With r²SCAN+rVV10, we obtain for Pnma Sr3SiO(010) on P3221 SiO2(01-11), fit 2 a shortest film–substrate distance of 1.58 Å.
Calculations on Cmcm VB(010) on Fm-3m CaF2(110), fit 2 with r²SCAN+rVV10 yield a shortest film–substrate distance of 2.00 Å and an interfacial dipole of 2.36 eV.